Calculated properties

formula	system	functional	remark	result
pristine MgO(100)	C atom (in a molecule with no bond to the surface; bonded to H, 2 C and Hf; one of 5 alike) of intact adsorbed HfCp(NMe2)3, adsorbate coverage of 0.71 per nm²	r2SCAN ΔSCF on r2SCAN+rVV10 geometries	not checked against measurements	C 1s core-level shift (CLS) referenced to the C atom with H, 2 C and Hf neighbors in an isolated HfCp(NMe2)3 molecule 0.03 eV; initial-state part of the C 1s shift (relative to C bonded to H, 2 C and Hf in gaseous HfCp(NMe2)3) 0.72 eV; screening (final-state) part of the C 1s binding-energy shift vs. C bonded to H, 2 C and Hf in gas-phase cyclopentadienyltris(dimethylamido)hafnium -0.69 eV
anatase TiO2	chromium-on-titanium substitution, net magnetization 1 μB (q = +1), 2 μB (q = 0)	DFT-r2SCAN	such values missed their lab check	energy released on relaxing charge state +1 from the equilibrium geometry of charge state 0 to its own 0.81 eV; Huang–Rhys factor in charge state +1, starting from the geometry of charge state 0 18; ħΩ (charge +1, +1/0 configuration coordinate) 37 meV; energy released on relaxing charge state 0 from the equilibrium geometry of charge state +1 to its own 1.00 eV; Huang–Rhys factor in charge state 0, starting from the geometry of charge state +1 22; ħΩ (charge 0, +1/0 configuration coordinate) 39 meV
the gas-phase ligand exchange Al(CH3)2Cl + SiH2I2 → Al(CH3)2I + SiH2ClI	-	transition-state theory with Eckart tunneling on ωB97M-V//ωB97X-D3(BJ)	not checked against measurements	log₁₀ of the rate coefficient in cm³ molecule⁻¹ s⁻¹ at 100 °C in the high-pressure limit -22.0; log₁₀ of the rate coefficient in cm³ molecule⁻¹ s⁻¹ at 200 °C in the high-pressure limit -20.6; log₁₀ of the rate coefficient in cm³ molecule⁻¹ s⁻¹ at 300 °C in the high-pressure limit -19.6; log₁₀ of the rate coefficient in cm³ molecule⁻¹ s⁻¹ at 400 °C in the high-pressure limit -18.9
AlN	potassium-on-aluminum substitution, charge -1, spin 1/2, about Cs symmetry, nucleus: Al with 4 N at 1.88 to 1.90 Å, 3.2 Å from the atom with the most spin, mean of 2 alike	DFT-HSE06	the isotropic part lacks core polarization	²⁷Al principal hyperfine constant Aii (smallest in magnitude) 0.65 MHz; aluminum-27 A-tensor principal value ranked second by magnitude 0.72 MHz; principal ²⁷Al hyperfine coupling of largest magnitude 2.27 MHz
amorphous indium gallium oxide with an atomic In:Ga ratio of 2:1	O atom (bonded to 2 In and 1 Ga; to 3 In and 1 Ga without the defect; 3.26 Å from the defect) at an O vacancy holding one H (charge -1; as H on metal; the missing O was bonded to 4 In; nearest metals In at 2.0 Å, In at 2.2 Å, In at 2.4 Å, In at 2.6 Å and Ga at 3.4 Å)	DFT-r2SCAN	not checked against measurements; a learned potential made the glass; it may ionize in a larger cell; metals trap two of the electrons, and in HSE06 such forms are almost never as stable as charge +1; includes a lasting rearrangement of the glass; without the cell's charged background, about 0.2 eV higher per unit of positive charge; with the core hole its sign may differ	O 1s BE shift (initial state only) vs. mean O BE of the defect-free film -0.43 eV; O 1s binding energy shift without final-state effects, relative to the same atom in the absence of the defect -0.47 eV
ordinary bond between two Si atoms near the boundary between SiO2 and Si0.5Ge0.5(001) epitaxially strained to Si	1.6 Å into the Si0.5Ge0.5 from interface 1, total charge 0, reaction: Si-Si + NH3 → Si-NH2 + H-Si	DFT-r2SCAN	one path at one site in one model; an end point may not be fully relaxed; not checked against measurements	ETS relative to neutral site + NH3(g) 2.76 eV; EFS relative to neutral site + NH3(g) 1.05 eV
monoclinic (P21/c) Hf0.5Zr0.5O2 with uncompensated vacancies on 3.12% of the O sites	clamped to the polar phase's (111) plane at +2% biaxial strain, in its own lowest orientation, one quasi-random Hf16Zr16O62 cell	DFT-r2SCAN	not checked against measurements	energy referenced to the polar Pca21 film -14.3 meV per formula unit
Si(100)-2×1 fully terminated by H–Si–Si–H dimers	reaction Si-H* + SiH3(NMe2) → Si-SiH3* + HNMe2 (ligand exchange on a hydrogen-ended surface), in-plane supercell area of 1.18 nm²	HSE06-D3(BJ)//r2SCAN+rVV10 with a ωB97M-V cluster correction	not checked against measurements	reaction barrier with respect to the adsorbed initial state 1.03 eV; barrier height measured from the separated reactants 0.57 eV; transition-state energy relative to the adsorbed products 0.75 eV; largest energy rise from any state to any later state along the reaction coordinate, including product desorption 1.03 eV